DFT results

bare (111) face of copper, reaction [CO2]H* + RuO4 → [CO2]ORuO2(OH)* at a full inhibitor layer of HCOOH (bound by HCOOH → CHO2* + ½ H2; 6.7 per nm²), supercell area of 1.48 nm²
functional: r²SCAN+rVV10
reacting H-O distance at the transition state: 1.15 Å
reacting C-O distance at the transition state: 2.33 Å
reacting C-H distance at the transition state: 1.41 Å